Task: estimate the r²SCAN result for tetragonal Hf4CoP (space group P4/mcc).
Answer: ε2^inter(3 eV) 16 and ε2^inter(5 eV) 9.6